Simulation summary

At the HSE06 level, substitutional C at the Si site near the interface between SiO2 and the polar faces of 4H-SiC (1.3 Å into the amorphous SiO2 from interface 2, the C face, (000-1), of 4H-SiC against SiO2, at a site bonded to 4 O) (remark: one site in one model; one charge is only metastable; this method missed its lab check; includes rebonding) shows an optical transition level for charge +1 → 0 above EV of 4H-SiC of 0.92 eV, a Franck-Condon relaxation energy in charge state 0 after the vertical transition from +1 of 1.02 eV and a total mass-weighted displacement, +1/0 of 6.6 amu^½ Å.